| compound | symmetry | case | method | average DOS within approximately ±0.4 eV of the Fermi level [states/eV per atom] |
|---|---|---|---|---|
| Zn6Ti | R-3m | neutral titanium on the zinc site (next to 3 Ti and 8 Zn), simulation box of 28 atoms | r²SCAN | 0.454 |
| BiNiLa | P6_3/mmc | cadmium substituting for bismuth, 1 of 12 replaced | rMS-RPBEl | 0.590 |
| AuCo2Si4 | R-3m | arsenic substituting for silicon (10-fold site), 1 of 16 replaced | GGA-PBEsol | 0.375 |
| Ni2Si3 | P6_3/mmc | neutral vacancy on the nickel sublattice, simulation box of 40 atoms | BLYP | 0.285 |